Simulation summary

bare Ru(0001), N atom (in H3N2; bonded to 2 H and N, and to Ru of the surface) of the adsorbed product of the step N2H4 → NHNH2* + H* (N2H4 dissociates at a bond to H), coverage 0.99 per nm² by r2SCAN+rVV10 (remark: the product may have lower forms) → r(N-H) 1.02 Å, interatomic distance between bonded N atoms 1.45 Å, N(adsorbate)-Ru(surface) bond distance 2.17 Å, height z (z = 0 at the top heavy atom of the adsorbate-free surface) 2.1 Å
water-induced Si–N bond scission in aqueous Si(OH)3-NHBH2 (a molecular model of SiBN), in neat water with 3 additional explicit waters, associative route by PBE0-D3(BJ)/SMD//B3LYP-D4 (remark: this method missed its lab check; the change with temperature is unreliable; ωB97M-V's Si-N barriers are far below those from measured etch rates) → log10 k (Eyring, per bond, k in s⁻¹, 80 °C, pure water) -4.0, log10 k (Eyring, per bond, k in s⁻¹, 160 °C, pure water) -2.6
an extra Na atom in amorphous Zn2SiO4, charge +1, mean over cells' lowest sites by r2SCAN meta-GGA (remark: this method missed its lab check; a learned potential made the glass) → shortest interatomic distance from Na 2.23 Å
ScAg2 (space group I4/mmm), relaxed using the r2SCAN functional by r2SCAN meta-GGA → ballistic conductance per unit area across the (001) plane 0.414 ×10¹⁵ S/m², ballistic conductance per unit area across the (100) plane 0.439 ×10¹⁵ S/m², ballistic conductance per unit area across the (110) plane 0.482 ×10¹⁵ S/m², ballistic conductance per unit area across the (101) plane 0.452 ×10¹⁵ S/m², ballistic conductance per unit area across the (111) plane 0.474 ×10¹⁵ S/m²
amorphous Ga-Zn oxide (Ga:Zn = 5:1), O atom (neighbours Ga at 1.89 Å (which has 3 O), Ga at 1.95 Å (4 O), Ga at 1.97 Å (6 O), Zn at 2.04 Å (4 O); 2.46 Å from the defect) at an O vacancy (charge +1; the missing O was bonded to 3 Ga and 1 Zn; nearest metals Ga at 1.7 Å, Ga at 2.1 Å, Ga at 2.1 Å, Zn at 2.7 Å and Ga at 3.5 Å) by r2SCAN meta-GGA (remark: a learned potential made the glass; this form is never the stable one in HSE06) → integrated s spin density within the atom's PAW sphere 0.006 electrons, l = 1 projected spin population in the atom's PAW augmentation sphere 0.050 electrons
the reaction CH2CH* → C2H2* + H* on Al/Rh-terminated RhAl(110) by optB88-vdW//rev-vdW-DF2 (remark: not checked against measurements) → reaction energy relative to isolated adsorbed species, without coadsorbate interactions -0.34 eV
a-Ga-Zn-O (cation ratio Ga:Zn = 1:5), O atom (bonded to 1 Ga and 2 Zn; 2.85 Å from the defect) at interstitial H (charge +1; as a hydroxyl; nearest metals Zn at 2.4 Å, Zn at 2.5 Å, Zn at 2.5 Å, Zn at 2.6 Å and Zn at 2.6 Å) by r2SCAN meta-GGA (remark: such values missed their lab check; a learned potential made the glass) → ¹⁷O quadrupolar coupling constant C_Q 4.53 MHz, electric field gradient asymmetry parameter 0.60
amorphous-phase InGaZnO4, O atom (bonded to 1 In and 2 Ga; 2.81 Å from the defect) at an O vacancy (charge +2; the missing O was bonded to 1 In, 2 Ga and 1 Zn; nearest metals In at 2.3 Å, Zn at 2.3 Å, Ga at 2.4 Å, Ga at 2.7 Å and Ga at 2.9 Å) by LAK on r2SCAN geometries (remark: such values missed their lab check; a learned potential made the glass; includes a lasting rearrangement of the glass) → ¹⁷O quadrupolar coupling constant C_Q 4.69 MHz
V (space group Im-3m), H trapped at a vacancy, H next to 5 V by r2SCAN meta-GGA (remark: run without spin, though r2SCAN would give the crystal moments) → shortest hydrogen-vanadium distance 1.79 Å, distance from H to the nearest ideal V lattice site (vacant) 1.29 Å
O-adsorbed TiN(100) (θ = 11.2 O/nm², initially adsorbate-free surface), reaction O(g) → O(surface), surface unit cell of 0.71 nm² by r2SCAN+rVV10 (remark: not checked against measurements; a rebuilt layer, which a real surface needn't reach; the slab may be too thin) → average reaction energy from zero to this coverage -6.17 eV
an extra Ru atom in amorphous ZrO2, charge -1, mean over cells' lowest sites by r2SCAN meta-GGA (remark: a learned potential made the glass) → net atomic charge of Ru from Bader analysis -0.08 e, total spin moment of the cell 1 μB
a-In-Ga-O (cation ratio In:Ga = 3:1), O atom (bonded to 1 In and 2 Ga; 3.84 Å from the defect) at interstitial H (charge -1; as a hydroxyl; nearest metals Ga at 2.4 Å, Ga at 2.5 Å, In at 2.7 Å, Ga at 2.8 Å and In at 3.0 Å) by LAK on r2SCAN geometries (remark: such values missed their lab check; a learned potential made the glass; it may ionize in a larger cell; metals trap two of the electrons, and in HSE06 such forms are almost never as stable as charge +1; includes a lasting rearrangement of the glass) → ¹⁷O quadrupolar coupling constant C_Q 5.69 MHz